Simulation summary

1. AlPO4 (Cmmm): HSE06 enthalpy of formation -2.49 eV per atom; vs experimental value: AlPO4 (hexagonal, P3121): formation enthalpy -1734 kJ/mol (298.15 K)
2. Zr4PtCu (I422): HSE06 (remark: doubtful: it includes the strain energy of another functional's geometry) enthalpy of formation -0.45 eV per atom
3. SrGeN2O8 (C2/m): HSE06 enthalpy of formation -0.76 eV per atom
4. YNiMnZn (R3m): HSE06 enthalpy of formation -0.19 eV per atom
5. Ca3Cd2Al (P4/mmm): HSE06 (remark: doubtful: it includes the strain energy of another functional's geometry) enthalpy of formation -0.27 eV per atom
6. La3BiS3 (C2/m): HSE06 enthalpy of formation -2.05 eV per atom
7. Hf2Ti2N3 (Imm2): OFR2 (remark: doubtful: it includes the strain energy of another functional's geometry) enthalpy of formation -1.71 eV per atom
8. CaPt6B2 (P6/mmm): vdW-DF-cx (remark: doubtful: it includes the strain energy of another functional's geometry) enthalpy of formation -0.52 eV per atom
9. Ir2PdSi2 (P4/mbm): LDA enthalpy of formation -0.59 eV per atom
10. Sr3N2 (C2/m): r2SCAN+D4 enthalpy of formation -0.67 eV per atom; vs experimental value: Sr3N2 (phase not stated): formation enthalpy -91.4 kcal/mol, or -0.793 eV/atom (298 K)
11. WRu3Co2 (P-6m2): SevenNet-0 (machine-learned potential) enthalpy of formation 0.11 eV per atom
12. YMnF6 (Fm-3m): r²SCAN enthalpy of formation -3.56 eV per atom
13. MgTl2O2 (R-3m): HSE06+D3(BJ) enthalpy of formation -1.40 eV per atom
14. Zr5C2N3 (P-6m2): LAK enthalpy of formation -0.98 eV per atom
15. CsLuO2 (P63/mmc): MACE-MPA-0 (machine-learned potential) enthalpy of formation -2.81 eV per atom
16. Cs4Na4PoTe3 (I4mm): PET-MAD-S 1.6 (machine-learned potential) enthalpy of formation -1.22 eV per atom
17. Pb2Zn3STe4 (R3m): r²SCAN enthalpy of formation -0.44 eV per atom
18. ZrTi5Zn2In4 (I4mm): r²SCAN enthalpy of formation -0.26 eV per atom
19. Mg2PtZn (P4/mmm): PET-MAD-S 1.6 (machine-learned potential) enthalpy of formation -0.54 eV per atom
20. TiV2Si2C5 (P3m1): PBEsol enthalpy of formation -0.01 eV per atom
21. MoNi3 (Pmmn): LDA enthalpy of formation -0.16 eV per atom
22. AgTl4AlSe8 (P-42m): PBEsol enthalpy of formation -0.25 eV per atom
23. Nb6GaBi (Pm-3): MACE-MPA-0 (machine-learned potential) enthalpy of formation -0.10 eV per atom
24. Ta2V3Co (R-3m): HSE06 enthalpy of formation -0.09 eV per atom